Calculated properties

Formula; Case; Method; Remark; Transition level above valence band of monoclinic HfO2 (0/-1) [eV]
La on Hf's site near the interface of monoclinic HfO2(001) on amorphous SiO2; 0.9 Å from interface 2 on the m-HfO₂ side, 7-fold O-coordinated site; TASK; "one site in one model; a metastable level in HSE06; the same calculation in HSE06 missed its lab check"; 0.75